Computed values

crystal & system & method & remark & E$_t$ − E$_V$ (+2/+1, o-HfO$_2$) [eV] & ε(+2/+1) below the CBM of orthorhombic HfO$_2$ [eV] & thermodynamic charge-state transition energy (+2/+1) measured from the valence band top of amorphous SiO$_2$ [eV] & (+2/+1) charge transition level below the CBM of amorphous SiO$_2$ [eV] & E$_t$ − E$_V$ (+1/0, o-HfO$_2$) [eV] & ε(+1/0) below the CBM of orthorhombic HfO$_2$ [eV] \\
\hline
O vacancy close to the o-HfO$_2$(100)/a-SiO$_2$ heterointerface & 5.8 Å into the orthorhombic HfO2 from interface 1, at a site bonded to 3 Hf & hybrid DFT (HSE06) & one site in one model; this method missed its lab check & 3.67 & 2.36 & 4.25 & 3.22 & 4.10 & 1.93 \\